Computed values

compound & space group & case & theory & result \\
\hline
Ca$_{3}$N$_{2}$ (tricalcium dinitride) & P-3m1 & (11-20) face, slab thickness = 11.5 Å & PBEsol & surface energy γ 1.08 J m-2 \\
MoSi7C8 & I-4m2 & B substituting for Si (site 1 of 2), 1 in 14 & r²SCAN & unit-cell parameter a 6.204 angstrom; unit-cell edge length c 8.782 angstrom; avg. dopant–NN distance (4 neighbors) 1.770 angstrom; volume change per atom -2.535 % \\
H2CuSeO5 & P-1 & S substituting for O (site 5 of 5), 1 in 20 & SevenNet-l3i5 (machine-learned potential) & substitutional energy 1.66 eV \\
ilmenite-type zinc metasilicate & - & Na-for-Zn substitution (Na$_{\mathrm{Zn}}$), 1/8 substitution & r²SCAN & substitutional energy 1.76 eV \\
Ba$_{3}$Al$_{2}$Sn$_{3}$ & P2$_{1}$/m & neutral Sn vacancy (V$_{\mathrm{Sn}}$) (3-fold site), 32-atom simulation cell & r²SCAN+D3(BJ) & calculated energy separation between the highest filled and lowest empty states 0.000 eV \\
YbCuAl$_{2}$ & C2/m & neutral Al vacancy (V$_{\mathrm{Al}}$), 36-atom simulation cell & HISS & DOS within ~0.4 eV of E$_{F}$ 0.322 states/eV per atom \\
BeHg5Te6 & Cm & - & PBEsol & heat of formation -0.16 eV/atom \\
RbKFe$_{2}$Se$_{4}$ & C2 & P-for-Se substitution (P$_{\mathrm{Se}}$) (5-fold site), 1/16 substitution & r²SCAN & substitutional energy 1.88 eV \\